{"compound": "BaSrAuZn", "space_group": "F-43m", "method": "r²SCAN", "real part of the relative permittivity at 633 nm": -5.4, "imaginary permittivity ε″ at 633 nm": 8.9}
{"compound": "rhombohedral Al2 Ga1 Pt4 Y1", "space_group": "R-3m", "method": "r²SCAN", "real part of the relative permittivity at 633 nm": -10, "imaginary permittivity ε″ at 633 nm": 22}
{"compound": "tetragonal Cu1 Rh1 Sn4", "space_group": "I41/amd", "method": "r²SCAN", "real part of the relative permittivity at 633 nm": -9.9, "imaginary permittivity ε″ at 633 nm": 34}
{"compound": "tetragonal Al1 Ir2 Mo1", "space_group": "P4/mmm", "method": "r²SCAN", "real part of the relative permittivity at 633 nm": 17, "imaginary permittivity ε″ at 633 nm": 38}
{"compound": "hexagonal Au2 Bi1 P1 Sr2", "space_group": "P-6m2", "method": "r2SCAN+rVV10", "real part of the relative permittivity at 633 nm": 15, "imaginary permittivity ε″ at 633 nm": 17}
{"compound": "tetragonal Ge1 Pd2 Si1 Sr1", "space_group": "I4mm", "method": "r²SCAN", "real part of the relative permittivity at 633 nm": -6.8, "imaginary permittivity ε″ at 633 nm": 10}
{"compound": "EuRu4P12", "space_group": "Im-3", "method": "r²SCAN", "real part of the relative permittivity at 633 nm": 18, "imaginary permittivity ε″ at 633 nm": 7.6}
{"compound": "hexagonal Ca2 Ga3 Ni1", "space_group": "P63/mmc", "method": "r²SCAN", "real part of the relative permittivity at 633 nm": -5.7, "imaginary permittivity ε″ at 633 nm": 21}
{"compound": "orthorhombic Ag5 P1 S4 Te2", "space_group": "Amm2", "method": "r²SCAN", "real part of the relative permittivity at 633 nm": 7.9, "imaginary permittivity ε″ at 633 nm": 7.3}
{"compound": "Sc6IrAl5", "space_group": "Cmmm", "method": "r²SCAN", "real part of the relative permittivity at 633 nm": -0.93, "imaginary permittivity ε″ at 633 nm": 26}
{"compound": "tetragonal Al4 Ir5 Nb1", "space_group": "P4/mmm", "method": "r²SCAN", "real part of the relative permittivity at 633 nm": 2.0, "imaginary permittivity ε″ at 633 nm": 21}
{"compound": "hexagonal Al3 Ca3 Ge2 Ir1", "space_group": "P-62m", "method": "r²SCAN", "real part of the relative permittivity at 633 nm": 6.0, "imaginary permittivity ε″ at 633 nm": 16}